DFT results

GGA-PBE gives Al substituting for B in a sheet of BN (1 in 16) (remark: doubtful) a valence band maximum below the vacuum level of 5.83 eV.
r²SCAN predicts that the (11-20) surface of LaLuCO (R3m) (7.1 Å film) has a valence band maximum below the vacuum level of 2.69 eV.
r²SCAN gives the (001) surface of ferruccite (NaBF4) (Cmcm) (13.7 Å film) a valence band maximum below the vacuum level of 9.77 eV.
HSE06@PBE predicts that a nanosheet of o-SiP (1-layer slab) has a valence band maximum below the vacuum level of 6.15 eV.